Calculated properties

[WC] Ag2CuAl (Pmmm): density of states within about 0.2 eV of the Fermi level = 0.281 states/eV per atom, mean Fermi velocity = 10.97 10⁵ m/s
[hybrid DFT (HSE06)] CuInSb (P3m1), on the lattice of AuInSb: density of states within about 0.2 eV of the Fermi level = 0.405 states/eV per atom, mean Fermi velocity = 10.45 10⁵ m/s
[SCAN] Y2Fe4Si3Ge (Amm2), +2.4% biaxial strain in the (001) plane: density of states within about 0.2 eV of the Fermi level = 0.681 states/eV per atom
[BLYP] Sc3Se2S (Immm), +2% uniaxial strain along [001], other dimensions held: density of states within about 0.2 eV of the Fermi level = 0.574 states/eV per atom